DFT results

Within LAK on r²SCAN geometries, an O atom (bonded to 1 In, 1 Ga and 2 Zn; 3.59 Å from the defect) at an O vacancy (charge +2; the missing O was bonded to 2 In and 2 Zn; nearest metals Zn at 1.9 Å, Zn at 2.3 Å, In at 2.3 Å, In at 3.0 Å and Zn at 3.3 Å) in amorphous InGaZnO4 of low density (4.75 g/cm³) (remark: such values missed their lab check; a learned potential made the glass; the structure isn't a minimum in HSE06; includes a lasting rearrangement of the glass) is found to have a C_Q (e²qQ/h) of ¹⁷O of 3.78 MHz.
Within HSE06 on r²SCAN geometries, an O atom (bonded to 4 In; 2.78 Å from the defect) at an O vacancy holding one H (charge +1; as H on metal; the missing O was bonded to 3 In; nearest metals In at 2.0 Å, In at 2.1 Å, In at 2.8 Å, In at 3.3 Å and In at 3.7 Å) in amorphous InZnO_x (In/Zn = 2/1) (remark: such values missed their lab check; a learned potential made the glass) is found to have a C_Q (e²qQ/h) of ¹⁷O of -1.58 MHz.
An O atom (bonded to 1 In, 1 Ga and 1 Zn; 2.98 Å from the defect) at interstitial H (charge +1; as a hydroxyl; nearest metals Ga at 2.4 Å, Zn at 2.6 Å, In at 2.6 Å, Ga at 2.7 Å and Zn at 2.9 Å) in amorphous indium gallium zinc oxide with an atomic ratio of In:Ga:Zn = 1:3:2 was studied in LAK on r²SCAN geometries (remark: such values missed their lab check; a learned potential made the glass), where its C_Q (e²qQ/h) of ¹⁷O equals 4.74 MHz.
An O atom (bonded to 4 Zn; 4.00 Å from the defect) at interstitial H (charge -1; as a hydroxyl; nearest metals Zn at 2.5 Å, In at 2.5 Å, Zn at 2.6 Å, Zn at 2.6 Å and In at 2.7 Å) in amorphous indium gallium zinc oxide with an atomic ratio of In:Ga:Zn = 1:1:4 was studied in LAK on r²SCAN geometries (remark: such values missed their lab check; a learned potential made the glass; it may ionize in a larger cell; metals trap two of the electrons, and in HSE06 such forms are almost never as stable as charge +1; includes a lasting rearrangement of the glass; the sign means little, as η is near 1), where its C_Q (e²qQ/h) of ¹⁷O equals -2.24 MHz.
Within LAK on r²SCAN geometries, an O atom (bonded to 3 In; to 4 In without the defect; 3.20 Å from the defect) at an O vacancy holding one H (charge +1; as H on metal; the missing O was bonded to 3 In and 1 Ga; nearest metals In at 1.9 Å, In at 2.5 Å, In at 2.6 Å, Ga at 2.7 Å and Zn at 3.0 Å) in amorphous indium gallium zinc oxide with an atomic ratio of In:Ga:Zn = 1:2:1 (remark: such values missed their lab check; a learned potential made the glass; includes a lasting rearrangement of the glass) is found to have a C_Q (e²qQ/h) of ¹⁷O of 2.82 MHz.
Within HSE06 on r²SCAN geometries, an O atom (bonded to 3 In; to 3 In and 1 Zn without the defect; 2.57 Å from the defect) at an O vacancy (charge +2; the missing O was bonded to 1 In, 1 Ga and 2 Zn; nearest metals Zn at 2.1 Å, In at 2.5 Å, Ga at 2.6 Å, Zn at 2.7 Å and Zn at 3.5 Å) in amorphous indium gallium zinc oxide with an atomic ratio of In:Ga:Zn = 4:2:3 (remark: such values missed their lab check; a learned potential made the glass; includes a lasting rearrangement of the glass) is found to have a C_Q (e²qQ/h) of ¹⁷O of 4.88 MHz.
An O atom (neighbours Ga at 1.82 Å (which has 4 O), Ga at 1.84 Å (4 O), Zn at 2.12 Å (4 O); 2.24 Å from the defect) at an O vacancy (charge +2; the missing O was bonded to 1 Ga and 3 Zn; nearest metals Zn at 1.9 Å, Zn at 2.4 Å, Ga at 2.8 Å, Zn at 3.0 Å and Zn at 3.1 Å) in amorphous indium gallium zinc oxide with an atomic ratio of In:Ga:Zn = 1:3:6 was studied in DFT (r2SCAN) (remark: such values missed their lab check; a learned potential made the glass), where its C_Q (e²qQ/h) of ¹⁷O equals 5.44 MHz and its electric-field-gradient (EFG) asymmetry η equals 0.16.
Within LAK on r²SCAN geometries, an O atom (bonded to 1 In, 1 Ga and 2 Zn; 3.05 Å from the defect) at interstitial H (charge -1; as a hydroxyl; nearest metals Zn at 2.4 Å, Zn at 2.5 Å, In at 2.6 Å, In at 2.6 Å and In at 2.7 Å) in amorphous indium gallium zinc oxide with an atomic ratio of In:Ga:Zn = 2:1:3 (remark: such values missed their lab check; a learned potential made the glass; metals trap two of the electrons, and in HSE06 such forms are almost never as stable as charge +1; includes a lasting rearrangement of the glass) is found to have a C_Q (e²qQ/h) of ¹⁷O of 3.16 MHz.
Within LAK on r²SCAN geometries, an O atom (bonded to 1 In, 1 Ga and 2 Zn at 1.95 to 2.24 Å) in amorphous indium gallium zinc oxide with an atomic ratio of In:Ga:Zn = 3:1:2 (defect-free quenched configuration #2) (remark: such values missed their lab check; a learned potential made the glass) is found to have a C_Q (e²qQ/h) of ¹⁷O of 1.42 MHz.
Within DFT (r2SCAN), an O atom (bonded to 2 In and 1 Ga; 3.75 Å from the defect) at an O vacancy holding two H (charge +2; as one H on metal and a hydroxyl; the missing O was bonded to 1 In and 2 Ga; nearest metals Ga at 1.8 Å, In at 2.1 Å, Ga at 2.2 Å, In at 3.3 Å and Ga at 3.6 Å) in amorphous InGaO_x (In/Ga = 1/2) (remark: such values missed their lab check; a learned potential made the glass; the structure isn't a minimum in HSE06) is found to have a C_Q (e²qQ/h) of ¹⁷O of 5.01 MHz and an electric-field-gradient (EFG) asymmetry η of 0.72.
Within LAK on r²SCAN geometries, an O atom (bonded to 1 In, 1 Ga and 1 Zn at 1.81 to 2.15 Å) in amorphous indium gallium zinc oxide with an atomic ratio of In:Ga:Zn = 2:1:2 (defect-free quenched configuration #3) (remark: such values missed their lab check; a learned potential made the glass) is found to have a C_Q (e²qQ/h) of ¹⁷O of 4.75 MHz.
An O atom (bonded to 3 In and 1 Ga; 3.22 Å from the defect) at interstitial H (charge -1; as a hydroxyl; nearest metals In at 2.3 Å, Zn at 2.4 Å, In at 2.5 Å, Zn at 2.5 Å and In at 2.7 Å) in amorphous indium gallium zinc oxide with an atomic ratio of In:Ga:Zn = 4:1:1 was studied in LAK on r²SCAN geometries (remark: such values missed their lab check; a learned potential made the glass; it may ionize in a larger cell; metals trap two of the electrons, and in HSE06 such forms are almost never as stable as charge +1), where its C_Q (e²qQ/h) of ¹⁷O equals 2.91 MHz.
Within HSE06 on r²SCAN geometries, an O atom (bonded to 3 In and 1 Ga; 3.44 Å from the defect) at an O vacancy (charge +2; the missing O was bonded to 2 In and 2 Zn; nearest metals In at 2.2 Å, In at 2.3 Å, Zn at 2.4 Å, Zn at 2.8 Å and Zn at 3.0 Å) in amorphous indium gallium zinc oxide with an atomic ratio of In:Ga:Zn = 3:1:1 (remark: such values missed their lab check; a learned potential made the glass) is found to have a C_Q (e²qQ/h) of ¹⁷O of -1.55 MHz.
An O atom (bonded to 3 In and 1 Zn; 3.63 Å from the defect) at an O vacancy (charge 0; the missing O was bonded to 4 In; nearest metals In at 1.7 Å, In at 2.2 Å, In at 2.3 Å, In at 2.6 Å and Zn at 3.1 Å) in amorphous InZnO_x (In/Zn = 1/1) was studied in DFT (r2SCAN) (remark: such values missed their lab check; a learned potential made the glass; includes a lasting rearrangement of the glass), where its C_Q (e²qQ/h) of ¹⁷O equals 2.36 MHz and its electric-field-gradient (EFG) asymmetry η equals 0.58.